Q: What does r2SCAN meta-GGA give for Ca2AuN (Cmcm)?
A: The ρ_calc is 6.15 g cm⁻³, the energy relative to competing phases is -38 meV/atom, the E_coh is 4.01 eV/atom and the DOS(EF) is 0.08 per eV per atom.